First-principles data

| compound | space group | system | theory | remark | result |
|---|---|---|---|---|---|
| ordered Zr0.5Ti0.5N | Cm | - | r2SCAN meta-GGA | - | average volume per atom 10.8 Å^3/atom |
| SrAl2S4 | I422 | - | HSE06 hybrid DFT | - | E_form -1.59 eV per atom |
| VFeAs2 | Pmc2_1 | spins parallel | DFT (PBEsol) | - | a-axis length 3.284 Å; b-axis length 6.111 Å; unit-cell edge length c 5.549 Å; crystallographic density D_x 7.654 g/cm^3; ⟨d_NN⟩ 2.370 Å |
| C12H12Br2Cl2AuN2 | P-1 | -1.2% uniaxial strain along [100] | HSE06+D3(BJ) | - | mean density of states in a window of roughly ±0.4 eV centred on E_F 0.091 states/eV per atom |
| TaCu | Pm-3m | - | r2SCAN meta-GGA | - | optical reflectivity at a wavelength of 589 nm 51.83 %; index of refraction at 589 nm 3.118; optical constant k at λ = 589 nm 2.989; index of refraction at 193 nm 1.635; optical constant k at λ = 193 nm 2.316 |
| ordered Sr0.75Ca0.25HgO2 | Pm | - | r2SCAN meta-GGA | - | calculated band-gap energy 0.77 eV |
| Hf3MoN3 | R3m | at 1.5 GPa | PET-MAD-S 1.6 (machine-learned potential) | - | average volume per atom 12.5 Å^3/atom |
| LuMn2Sn2 | I4/mmm | -1.5% biaxial strain in the (100) plane | r2SCAN meta-GGA | not the ground state | magnetic moment 0.00 μ_B/atom |
| Cr2VNb2N5 | P1 | P1 order | MACE-MPA-0 (machine-learned potential) | - | Voigt–Reuss–Hill shear modulus 76.10 GPa; isotropic Young's modulus in the Voigt–Reuss–Hill (VRH) scheme 203.7 GPa; max. Γ phonon freq. (computed cell) 546.0 cm-1; energy per atom referenced to the C2/m atomic arrangement -16.98 meV/atom; ν_VRH 0.339; longitudinal acoustic velocity (polycrystalline average) 6.615 km/s |
| Y2BiN2 | I4/mmm | - | HSE06 hybrid DFT | without LO-TO splitting | highest phonon wavenumber at q = 0 (without LO–TO splitting) 564 cm-1 |
| C5H8Cl8Ta2O5 | P2_1/c | - | HSE06+D3(BJ) | - | calculated band-gap energy 4.08 eV |
| ordered Sn1.25Ge0.75Pb | P3m1 | - | DFT (PBEsol) | - | E_form 0.20 eV per atom |
| ordered GaP0.25As0.75 | Amm2 | - | rSCAN | - | E_form -0.47 eV per atom |
| VRu2Zn | Fm-3m | - | MACE-MPA-0 (machine-learned potential) | - | E_form -0.22 eV per atom |
| Zr2CrWN4 | C2/m | - | r2SCAN meta-GGA | - | magnetic moment 0.36 μ_B/atom |
| Mo4Co3Pt3 | P3m1 | on the lattice of Mo4Co3Ni3 | DFT (PBEsol) | - | magnetic moment 0.35 μ_B/atom |